{"compound": "amorphous InGaZnO_x (In/Ga/Zn molar ratio 10/1/1)", "system": "O atom (bonded to 3 In and 1 Zn; 3.14 Å from the defect) at an O vacancy holding one H (charge -1; as H on metal; the missing O was bonded to 4 In; nearest metals In at 2.0 Å, In at 2.0 Å, In at 2.5 Å, In at 2.5 Å and Zn at 3.4 Å)", "method": "HSE06 on r²SCAN geometries", "remark": "such values missed their lab check; a learned potential made the glass; it may ionize in a larger cell; metals trap two of the electrons, and in HSE06 such forms are almost never as stable as charge +1", "C_Q(¹⁷O) [MHz]": 2.26}
{"compound": "polar orthorhombic (Pca21) Hf0.75Zr0.25O2 with Ga on 6.25% of the cation sites and compensating vacancies on 1.56% of the O sites", "system": "stress-free, one quasi-random Hf23Zr7Ga2O63 cell, uniform polarization reversal through the tetragonal structure", "method": "PBEsol", "remark": "not checked against measurements; the tetragonal structure is distorted", "energy barrier to polarisation reversal, ΔE_b [meV per formula unit]": 48.5, "energy of the switched state referenced to the as-built state, dopants staying on the same sites [meV per formula unit]": 32.1, "c-axis spontaneous polarization, half the polarization change on switching [μC/cm2]": 46.3}
{"compound": "amorphous ternary oxide containing indium and zinc in a mole ratio of 1 to 2", "system": "O atom (bonded to 3 Zn at 1.91 to 2.00 Å), defect-free, quenched sample 4", "method": "LAK on r²SCAN geometries", "remark": "such values missed their lab check; a learned potential made the glass", "C_Q(¹⁷O) [MHz]": 1.88}
{"compound": "single adsorbed titanium atom on (110)-oriented copper strained 1.5% in biaxial tension", "method": "r²SCAN+rVV10", "remark": "the adatom is metastable, as it's lower once it enters or rearranges the surface", "shortest interatomic distance to Cu at the equilibrium adsorption site (lowest in energy) [Å]": 2.47, "perpendicular height over the clean surface's highest atom, in the most favorable site [Å]": 1.27, "Bader charge at the most stable site [e]": 1.05, "adatom local spin magnetic moment, magnitude, by Hirshfeld analysis at the energetically most favorable site [Bohr magnetons]": 1.67}
{"compound": "Mo", "space_group": "Im-3m", "system": "Bi on a lattice site", "method": "optB86b-vdW on r²SCAN geometries", "remark": "not checked against measurements", "heat of solution of Bi from bulk bismuth [eV]": 2.21}
{"compound": "Si substituting for Al at the coincidence interface of Al-terminated θ-CuAl2(001) with Ti(0001)", "system": "substituting on the most compressed Al site, one solute atom per 1.08 nm², matched at 3:15 surface cells, rotated by 15°, Ti strained by 0.1% and -3.6%", "method": "r²SCAN", "remark": "not checked against measurements; an idealized interface, with no sites tried inside the Ti; the partner has distorted; may depend strongly on the coverage; the host has moments that may be an artifact; the interface was relaxed in a higher electronic state", "E_seg relative to a substitutional site in bulk CuAl2 (negative if bound) [eV]": -0.71}
{"compound": "gaseous Sc(vinyl)3⁻", "system": "doublet, rearranged, anion of: trivinylscandium", "method": "ωB97X-D3(BJ)", "Hirshfeld atomic charge of Sc [e]": 0.25, "Hirshfeld atomic spin population of scandium": 0.89}
{"compound": "C diffusion along the coincidence interface of Ir(111) with TiN(001)", "system": "matched at 16:11 surface cells, rotated by 4.3°, TiN strained by 3.6% and 0.3%", "method": "r²SCAN", "remark": "this method missed its lab check; an idealized interface", "Q along [-101] (formation + migration) [eV]": 2.21, "Q along [1-21] (formation + migration) [eV]": 2.21, "activation energy in the easiest direction minus the bulk value [eV]": 0.66, "effective boundary activation energy with segregation, Q_gb + E_seg, minus the bulk activation energy (lowest-Q direction) [eV]": -1.71}
{"compound": "van der Waals bilayer of MoSSe in AbA BcB registry with the S sides of its two S-Mo-Se layers facing each other", "system": "at +2% biaxial strain, sites lettered from the bottom, anions in capitals", "method": "rev-vdW-DF2", "remark": "not checked against measurements; sensitive to the choice of valence shells", "vertical distance between the nearest atomic planes of adjacent layers [Å]": 2.945}
{"compound": "N_O point defect close to the interface of amorphous HfO2 on amorphous InGaZn4O7", "system": "0.7 Å into the amorphous HfO2 from interface 2, at a site bonded to 3 Hf", "method": "HSE06", "remark": "one site in one model; the defect moves or rebonds away from this site; its depth differs with its charge; this method missed its lab check", "Fermi contact coupling of 14N at the atom carrying the most spin, charge state +4 [MHz]": 41.0}
{"compound": "IrSi", "space_group": "Pnma", "system": "F_{i} migration, at rest F takes a site of Si and pushes that atom out, in the fastest direction, along [010], under 1 bar each of HF and H2, as if the solution stayed dilute and no compound formed", "method": "r²SCAN + harmonic transition-state theory", "remark": "not checked against measurements; the barrier along one axis is at rougher settings; one hop wasn't confirmed by a DFT saddle, so a barrier may be higher", "log₁₀[Φ/(atoms m⁻¹ s⁻¹)] at 100 °C": -33.6, "log₁₀[Φ/(atoms m⁻¹ s⁻¹)] at 400 °C": -11.2, "log₁₀[Φ/(atoms m⁻¹ s⁻¹)] at 800 °C": -0.6}
{"compound": "diffusion of the pair of substitutional S and a vacancy on Si sites along the coincidence interface of tetragonal MoSi2(110) with two sheets of graphene", "system": "matched at 4:13 surface cells, rotated by 13.9°, graphene strained by 2.1% and 1.8%", "method": "rev-vdW-DF2", "remark": "the same calculation in r2SCAN missed its lab check; an idealized interface", "activation energy for migration along [-111] [eV]": 0.87, "E_m in the plane, perpendicular to [-111] [eV]": 0.87, "minimum migration barrier over directions, relative to the bulk value [eV]": -0.21}
{"compound": "amorphous In-Zn oxide (In:Zn = 1:3)", "system": "O atom (bonded to 4 Zn; 3.76 Å from the defect) at an O vacancy (charge +2; the missing O was bonded to 4 Zn; nearest metals Zn at 2.2 Å, Zn at 2.4 Å, Zn at 2.5 Å, Zn at 2.8 Å and Zn at 3.5 Å)", "method": "r²SCAN", "remark": "such values missed their lab check; a learned potential made the glass", "C_Q(¹⁷O) [MHz]": 2.08, "η (EFG)": 0.72}
{"compound": "Wulff-shaped particle of α-PbO2-type (Pbcn) TiO2", "system": "with water at a chemical potential of -1.0 eV from a free molecule's energy at 0 K, from bulk and surface energies alone", "method": "LDA on r²SCAN+rVV10 geometries", "remark": "the same calculation in r2SCAN+rVV10 missed its lab check; probably wrong, as the bulk phases come out in the wrong order", "equivalent sphere diameter above which it is more stable than the rutile (P42/mnm) phase (at that phase's density) [nm]": 4.9}
{"compound": "aqueous conversion of [Mn(C2H5NO2)(OH)(H2O)4]²⁺ (octahedral, quintet, ligand bound by 1 carboxyl O, protonated at amine N) to [Mn(C2H4NO2)(H2O)4]²⁺ (octahedral, quintet, ligand bound by 1 amine N and 1 carboxyl O)", "system": "balanced by liquid water; ligand, in any protonation state: glycinate", "method": "LC-ωPBE-D3(BJ)/SMD//B3LYP-D4 with no outer waters", "remark": "not checked against measurements", "standard ΔG at 25 °C [kJ/mol]": -1.4}
{"compound": "4H-SiC", "space_group": "P63mc", "system": "Ga at the Si position complexed with vanadium at the Si position, in its lowest form at each charge", "method": "HSE06", "remark": "not checked against measurements", "ΔV_rel (q = -1, E_F = E_V) [Å3]": 8.3, "relaxation volume of the defect with charge -1, electron chemical potential at the CBM [Å3]": 7.9, "strain derivative of the defect formation energy, dE_f/dε, for biaxial tension in the (001) plane, q = -1, E_F at the VBM [meV/%]": -223, "strain derivative of the defect formation energy for uniaxial stress along [100] (tensile strain positive), charge state -1, E_F at the VBM, minimum over defect orientations [meV/%]": -93, "maximum strain derivative of the defect formation energy over orientations, uniaxial tension along [100], charge state -1, Fermi level at the VBM [meV/%]": -79}
{"compound": "Si0.5Ge0.5(100)-(2×1), with one Cl on each dimer atom", "system": "etch step (*Si)2SiCl2 + HCl(g) → (*Si)SiCl3 + *SiH (HCl breaking the Si-Si back bond; once the site has reacted with 1 HCl), at the Si that starts bonded to Cl at 2.06, Cl at 2.07, Si at 2.36 and Si at 2.38 Å, whose 2.38 Å bond breaks, 1.22 nm² cell", "method": "r²SCAN+rVV10", "remark": "not checked against measurements; includes the strain of a crowded layer; one random arrangement of the alloy", "pre-reaction adsorption energy (negative = favorable) [eV]": -0.18, "ΔE_r for the best of the sites examined (separated reactants to product) [eV]": -0.75}
{"compound": "Ge dangling bond bonded to two Si atoms and one Ge atom near the interface between SiO2 and fully relaxed Si0.25Ge0.75(001)", "system": "1.4 Å into the Si0.25Ge0.75 from interface 1, total charge 0, reaction: Ge• + NH3 → Ge-NH2 + H", "method": "RPBE", "remark": "one path at one site in one model; the released atom ends up bonded, not free; an end point may not be fully relaxed; the products have a lower arrangement; not checked against measurements", "final-state energy relative to the isolated neutral dangling bond and gas-phase NH3 [eV]": 1.84}
{"compound": "an As vacancy near the interface of Al2O3 on In0.5Ga0.5As(110)", "system": "3.1 Å into the In0.5Ga0.5As from interface 1, the upper (110) face of In0.5Ga0.5As against Al2O3, at a site bonded to 2 Ga + 2 In", "method": "r²SCAN", "remark": "one site in one model; one charge is only metastable; includes a wider rearrangement of the stack; not converged with the cell's size; the same calculation in HSE06 missed its lab check", "(0/-1) charge transition level above the VBM of In0.5Ga0.5As [eV]": 0.56, "(-1/-2) charge transition level above the VBM of In0.5Ga0.5As [eV]": 0.55, "(-1/-3) charge transition level above the VBM of In0.5Ga0.5As [eV]": 0.66, "(-2/-3) charge transition level above the VBM of In0.5Ga0.5As [eV]": 0.77}
{"compound": "outward diffusion of O at the Mo/Si-terminated tetragonal MoSi2(110) surface", "system": "1.9 O atoms/nm², from its most stable site 2.15 to 4.3 Å deep to that up to 2.15 Å deep", "method": "rev-vdW-DF2", "remark": "not checked against measurements", "overall activation barrier E_a (not ZPE-corrected) [eV]": 0.81, "ZPE correction to the activation energy [eV]": -0.04, "ν_0(300 °C) [s⁻¹]": 1.1e+13}
{"compound": "dissociation of SiClCH3* into SiCH3* and Cl* on the Si-terminated HfSi(210) surface (lattice parameters b < c < a)", "method": "harmonic transition-state theory on optB88-vdW//rev-vdW-DF2", "remark": "the same calculation in rev-vdW-DF2 missed its lab check on barriers; the saddle has no imaginary mode on a rigid slab", "log₁₀ of the forward rate constant k_f (s⁻¹) at 200 °C": 12.1, "log₁₀ of the forward rate constant k_f (s⁻¹) at 300 °C": 12.2, "log₁₀ of the forward rate constant k_f (s⁻¹) at 400 °C": 12.3, "log10 of the backward rate constant in site⁻¹ s⁻¹ at 300 °C and unit coverages": 12.3}
{"compound": "decomposition of surface-bound Ru(OH) to Ru* and OH* on Al/Ru-terminated RuAl (110)", "method": "optB88-vdW//rev-vdW-DF2", "remark": "the same calculation in rev-vdW-DF2 missed its lab check", "activation energy from the adsorbed reactant [eV]": 0.49}
{"compound": "sapphire (Al2O3)", "system": "Li at the Al position, net spin 2 μB at charge +2 and 1 μB at charge +1", "method": "DD-r²SCAN", "remark": "such values missed their lab check", "emission linewidth at 0 K for electron capture by the +2 charge state [eV]": 0.84}
{"compound": "SiH3Cl(a) → SiH3(a) + Cl(a) on Si-terminated Mo3Si(110) predosed to a coverage of 17.7 F atoms/nm²", "system": "1.35 nm² cell", "method": "rev-vdW-DF2", "remark": "not checked against measurements; the surface itself rearranges; the layer rearranges into a higher form than its reference, and a lower one may exist", "reaction energy for separately adsorbed reactants and products [eV]": 2.46}